Within r2SCAN+D3(BJ), Zr2TeSe3Cl4 in Cm is found to have a volume per atom of 26.0 Å3/atom.
Within SCAN+rVV10, CdI2-type TiTe2 (+1.5% shear, axes [1-100] and [11-20]) is found to have a N(E) within ~0.2 eV of EF of 0.431 states/eV per atom, a ⟨vF⟩ of 4.098 10⁵ m/s, an elastic strain energy of 0.388 meV atom⁻¹ and a τ of 0.333 GPa.
IrMo3Zr2 in R-3m was studied in optB88-vdW, where its N(E) within ~0.2 eV of EF equals 0.800 states/eV per atom.
ReO3-type ScF3 was studied in GGA-PBEsol, where its theoretical energy gap equals 6.30 eV.
Within r²SCAN, Ni2C in I4/mcm (at a pressure of 8 GPa) is found to have a lowest zone-center optical phonon frequency (negative if imaginary) of -143.2 1/cm.
Within GGA-PBEsol, EuC2 in I4/mmm (biaxial ε∥ = +3%, (001) plane) is found to have a maximum local spin moment of 6.532 μ_B, an elastic strain energy of 13.27 meV atom⁻¹ and a mean in-plane normal stress in the tension-positive convention of 4.215 GPa.
hexagonal K3As was studied in GLLB-SC, where its theoretical direct band gap equals 2.108 eV.
Ga4AlP3As2 in R3m (-1.5% biaxial strain in the (10-10) plane) was studied in GFN1-xTB (tight binding), where its volume per atom equals 22.2 Å3/atom.
ordered Cd0.4Hg0.4Zn0.2Se in Cm was studied in PET-MAD-S 1.6 (machine-learned potential), where its formation energy per atom equals -0.58 eV per atom.
Within GGA-PBEsol, CuNb2CS2 in P3m1 is found to have a volume per atom of 14.3 Å3/atom.
Ga5NiLa in P4/mmm was studied in DFT-LDA, where its volume per atom equals 17.7 Å3/atom.
Within GGA-PBEsol, MoZn7 in Fm-3m is found to have an electron-phonon coupling strength λ of 0.254 and an electron mean free path at 300 K of 11.02 nm.
ordered Zr1.5Ti0.5VC3 in P3m1 was studied in PET-OMAD-S (machine-learned potential), where its c44 equals 189.4 GPa, its Hill-averaged Poisson ratio equals 0.215, its longitudinal sound speed in the polycrystalline material equals 8.704 km s⁻¹, its polycrystalline transverse sound velocity equals 5.244 km s⁻¹ and its elastic Debye temperature θD equals 780.2 K.
ordered PbS0.2Se0.4Te0.4 in R-3m was studied in GW (G₀W₀@r2SCAN), where its theoretical direct band gap equals 0.829 eV.
Within GGA-PBEsol, Ir3Nb in P63/mmc (in the unit cell of WIr3) (remark: without LO-TO splitting) is found to have a highest optical phonon frequency at Γ of 240 1/cm.
As2S2Se in R-3m was studied in rev-vdW-DF2, where its lowest zone-center optical phonon frequency (negative if imaginary) equals 21.52 1/cm.
TiLi2TeO6 in R3 was studied in PBEsol+DMFT, where its largest paramagnetic-state d-shell local moment at long times equals 0.000 μ_B and its maximum instantaneous local moment of a d shell equals 1.153 μ_B.
IrTaGe in F-43m was studied in PET-OMat-S (machine-learned potential), where its volume per atom equals 18.2 Å3/atom.
Within HSEsol, ZnRuSr in P-6m2 (remark: doubtful: it relaxed to a cell whose proportions differ from the given one's by over 8%) is found to have a volume per atom of 21.7 Å3/atom.
Within TM, FeMnSi4 in P4/mmm is found to have a volume per atom of 12.4 Å3/atom.
Within r²SCAN, IrSbS in Pca21 is found to have a formation energy per atom of -0.60 eV per atom.
Within vdW-DF3-opt1, TaTi5N6 in P-3m1 is found to have a volume per atom of 9.6 Å3/atom.
Within rVV10, ordered WTiS3.5Se0.5 in P3m1 (remark: without LO-TO splitting) is found to have a highest optical phonon frequency at Γ of 397 1/cm.
Pb3PtBa in I4mm was studied in WC (remark: doubtful), where its N(E) within ~0.2 eV of EF equals 0.382 states/eV per atom.